GGA-PBEsol predicts that Mo-site Rh at an edge dislocation with b ∥ ⟨100⟩ in Mo (space group Im-3m) (b = ⟨100⟩, ξ ∥ ⟨011⟩, (011) glide plane, defect repeated periodically every 8.9 Å along the line) has a d_NN(Rh) in the bulk of 2.74 Å and a Löwdin atomic charge on Rh (bulk) of 0.17 e.

HSE06 hybrid DFT predicts that near-interfacial O_i defect in an a-HfO2/a-In2O3 stack (1.7 Å into the amorphous HfO2 from interface 2, bonded to 2 In + 1 O at charge +2, bonded to 2 Hf + 1 In at charge -2) (remark: one site in one model; shallow levels aren't counted; includes a wider rearrangement of the stack; the defect moves or rebonds away from this site; its depth differs with its charge) has a stable charge state at the a-In2O3 VBM of 2 e and a q at E_F = E_CBM of amorphous In2O3 of -2 e.

HSE06+D3(BJ) predicts that substitutional Mo on the Al site near the interface of amorphous Al2O3 on monolayer MoS2 (d = 2.3 Å from interface 1 into a-Al2O3, local coordination 4 × O) (remark: one site in one model; this method missed its lab check) has an isotropic HFCC (95Mo) of the atom with the largest spin population, charge state +2 of 116.6 MHz.

HSE06-D3(BJ)//r2SCAN+rVV10 predicts that the etch step (*NH)Si(CH3)3 + HF(g) → *NH2 + SiF(CH3)3(g) (HF breaking the last Si-N back bond) on α-cristobalite SiO2(101) with 4.9 single silanols per nm² (1.63 nm² cell) (remark: not checked against measurements; a proton is already shared or passed in the adsorbed state) has a reactant adsorption energy (negative if bound) of -0.76 eV.

ωB97M-V/C-PCM//B3LYP-D4 gives the aqueous SiF3-OSi(OH)3 + H3PO4 reaction (Si–O cleavage, SiO2 cluster model) (6 extra explicit H2O, [etchant] = 1 M, associative pathway) (remark: this method missed its lab check) a ΔG(TS4) vs. separated reactants (Si-O breaks, H transfer, 25 °C) of 53.9 kJ/mol and a Gibbs energy ΔG of the post-reactive complex relative to the reactants at infinite separation (25 °C) of 38.4 kJ/mol.

RPBE gives Ag diffusion along the (11-21)[1-100] symmetric tilt grain boundary in hcp Ru (remark: the same calculation in r2SCAN missed its lab check) a segregation energy from the Ru lattice interior, most stable bulk site as reference (negative = stable segregation) of -0.45 eV.

PBEsol on rescaled r2SCAN geometries gives a free-standing 0.48 nm diameter [001] nanowire of TiSi (space group Pnma) (6 atoms per repeat, as Ti3Si3) (remark: partly reconstructed from the ideal cut; functionals differ widely on its moments) a Fermi-level density of states D(E_F) after broadening (E_F lying in the energy gap) of 0.727 states/(eV atom).

r2SCAN on HSE06 geometries predicts that the complex formed by oxygen-site carbon and hafnium-site lutetium in monoclinic HfO2 (charge 0, spin 1/2, on the O site with 3 Hf at a mean 2.08 Å, about C1 symmetry, nucleus: C with 1 O at 1.47 Å and 2 Hf at 2.14 to 2.22 Å, part of the defect and with the most spin) has a N↑ − N↓ in the atom's Voronoi cell of 0.717 electrons.

GGA-PBEsol gives perovskite SrTiO3 with 1 Na for Sr and 1 Nb for Ti in 8 formula units (one quasi-random cell, stress-free, space group Cm, pseudocubic axes a ≤ b ≤ c, single domain at 0 K and fixed strain) (remark: the same calculation in r2SCAN+rVV10 missed its lab check; a very soft mode makes the permittivity uncertain along one axis; the cell is polar, so this may be a frozen ferroelectric's response; omits the quantum motion that keeps real SrTiO3 non-polar) a lowest principal value of the static dielectric constant κ of 82.2, an intermediate principal static relative permittivity of 122 and a maximum principal static relative permittivity of 209.

ωB97M-V//r2SCAN+rVV10 predicts that the etch step CH3Cl(g) → CH3 (on 1 O) + Cl (on 2 Zr) (CH3Cl breaking its C-Cl bond) on clean m-ZrO2(001) (simulation cell with a 1.07 nm² cross-section parallel to the surface) (remark: not checked against measurements; the surface is metastable, as it has a lower form) has an intrinsic barrier from the adsorbed state of 1.98 eV, a ΔE_TS (relative to the separated reactants) of 1.10 eV and an energy barrier for the back reaction of 3.18 eV.

DD-PBE0 gives an O vacancy holding one H in amorphous In-Ti oxide (In:Ti = 5:1) (remark: a learned potential made the glass; not checked against measurements; leaves out levels buried in the valence band; some of its traps are shallow in r2SCAN, and may ionise in a larger cell) an inter-site standard deviation of the occupied defect-state Kohn-Sham eigenvalue, charge -1 of 0.23 eV.

r2SCAN molecular dynamics gives one impact of a neutral 25 eV H atom on Si(100)-(2×1), with one H on each dimer atom (incident along the normal, on a line that passes 1.92 Å from Si 1.2 Å below the top and 0.14 Å from Si 2.5 Å below the top, slab at 0 K, depths below the host's highest atom, negative above it) (remark: the pseudopotentials make the closest collision's repulsion too low; one trajectory, not a mean) a projectile KE after 5.6 fs of 21.15 eV, a projectile KE after 6.4 fs of 1.74 eV, a projectile KE after 9.3 fs of 22.22 eV, a projectile KE after 12.2 fs of 20.87 eV, a projectile KE after 15.2 fs of 20.31 eV and a projectile KE after 18.3 fs of 20.15 eV.

HSE06 ΔSCF on r2SCAN geometries predicts that C on Si's site next to P on Si's site in 4H-SiC (space group P63mc) (4H polytype, charge -1, on the Si site with 4 C at 1.88 to 1.89 Å, atom: C with 1 P at 1.70 Å and 2 Si at 1.81 to 1.82 Å, 1.7 Å from the defect) (remark: such values missed their lab check) has a ΔE_B(C 1s) relative to the same site in the perfect lattice of -1.41 eV and a ΔE_B(C 1s) relative to the perfect-crystal C site average of -1.44 eV.

RPBE at r2SCAN's lattice predicts that the complex formed by a hydrogen interstitial and interstitial oxygen in cubic Y2O3 (charge +1, C1 symmetry, local vibrational mode: the 3rd highest of 4, mainly a stretch of O-O) (remark: its lab check passed, but had no case like this; the structure may be metastable in r2SCAN) has a harmonic vibrational frequency of 871 cm-1.

PBEsol ΔSCF on r2SCAN+rVV10 geometries gives an N atom (in a molecule with no bond to the surface; bonded to 2 C and Si; accepting an H bond from O) of intact adsorbed SiMe3(NEt2) on (0001)-oriented α-Al2O3 with its surface hydroxylated to 15.3 bridging OH per nm² (coverage = 0.73/nm2) (remark: its lab check passed, but had no case like this) a N 1s BE (vs. E_vac of the adsorbate-free surface, one-point calibration to experiment) of 402.96 eV.

HSE06 hybrid DFT predicts that Hf on Al's site next to Li on Al's site in wurtzite AlN (space group P63mc) (charge +1, spin 1, about Cs symmetry, nucleus: N with 4 Al at 1.87 to 1.90 Å, 2.91 Å from the atom with the most spin, mean of 2 alike) has a local p-channel spin population (PAW-sphere projection) of 0.035 electrons.

rev-vdW-DF2 predicts that an ordered monolayer of the alkyne C6H10 (R-C≡CH → RCC* + ½ H2, R = butyl) on clean iridium (111) surface (4.49 molecules/nm², 2 per cell) (remark: this kind of calculation missed its lab check; such tilts were far too large) has a mean chain tilt from the substrate normal of 38 °.

r2SCAN meta-GGA gives a Zn atom (bonded to 5 O; 3.78 Å from the defect) at an O vacancy (charge +2; the missing O was bonded to 2 Ga and 1 Zn; nearest metals Ga at 1.8 Å, Zn at 1.9 Å, Ga at 2.7 Å, In at 3.1 Å and Zn at 3.1 Å) in amorphous multicomponent oxide with In, Ga and Zn cations in a mole ratio of 1:3:6 (remark: not checked against measurements; a learned potential made the glass; without the cell's charged background, about 0.2 eV higher per unit of positive charge; with the core hole its sign may differ) an initial-state Zn 1s core-level shift (CLS) from the mean Zn binding energy in the defect-free film of -0.46 eV and a ΔE_B(Zn 1s, initial state) with respect to the same site in the defect-free cell of -0.31 eV.

r2SCAN meta-GGA predicts that InGaZnO4 (R3m) containing 1.4×10²¹ cm⁻³ of Y_Ga defects (11.1% of Ga sites) (layered crystal, Ga and Zn never sharing a layer, neutral dopant supercell, cell not relaxed after doping (undoped r2SCAN lattice), m site) (remark: not checked against measurements; the cell's shape limits the site symmetry) has an average Y nearest-neighbor distance of 2.140 Å, a shortest Y nearest-neighbor distance of 2.110 Å, a longest Y nearest-neighbor bond length of 2.194 Å, an off-centre displacement of yttrium of 0.06 Å and an average nearest-neighbor distance of the replaced atom in the undoped crystal of 1.932 Å.

GGA-PBEsol gives rutile TiO2 with 1 Ti replaced by Mg and 1 oxygen vacancy in a supercell of 8 formula units (lowest-energy config. found, (110) film strained to match IrO2, s.g. Cm, ideal rutile axes a ≤ b) (remark: not checked against measurements; for one orientation of the dopants; the film keeps a shear from its dopants' order; its symmetry isn't settled) a lattice parameter a of 4.495 Å, a lattice constant b of 4.495 Å and a lattice constant c of 3.155 Å.

RPBE on rescaled rev-vdW-DF2 geometries predicts that near-surface diffusion of N deeper into Si/Ti-terminated Ti5Si3(0001) (2.1 N/nm², most stable surface site → most stable subsurface site within the top 2.15 Å) (remark: not checked against measurements) has an overall activation energy (no ZPE) of 0.59 eV.

GGA-PBEsol predicts that Ru substituting for Al at the coincidence interface of NiAl(110) with Si-terminated 3C-SiC(111) (one solute atom per 1.16 nm², matched at 10:14 surface cells, rotated by 10.9°, SiC strained by 1.4% and -0.6%) (remark: the same calculation in r2SCAN missed its lab check; an idealized interface, with no sites tried inside the SiC) has a Rice-Wang change in cleavage work per impurity atom (negative when embrittling), impurity left on the NiAl side of the cleaved interface of 0.61 eV.

r2SCAN+rVV10//rev-vdW-DF2 predicts that surface-bound CH3CH2CH3 on aluminum-terminated Ni2Al3(10-11) (remark: the same calculation in rev-vdW-DF2 missed its lab check on binding energies) has an adsorption Gibbs free energy ΔG_ads(T, p) at T = 200 °C and p = 10 Pa, harmonic approximation of 0.74 eV, an adsorption Gibbs free energy ΔG_ads(T, p) at T = 300 °C and p = 10 Pa, harmonic approximation of 0.94 eV and an adsorption Gibbs free energy ΔG_ads(T, p) at T = 400 °C and p = 10 Pa, harmonic approximation of 1.14 eV.

r2SCAN meta-GGA gives the complex formed by the oxygen vacancy and a hydrogen interstitial in zircon (ZrSiO4) (charge -2, C1 symmetry, local vibrational mode: the only one, mainly a stretch of Zr-H) a harmonic vibrational frequency of 1659 cm-1, a harmonic mode frequency ω (96-site supercell, Brillouin zone sampled at one point) of 1673 cm-1 and a harmonic wavenumber with deuterium substituted for the hydrogen atom of the defect of 1183 cm-1.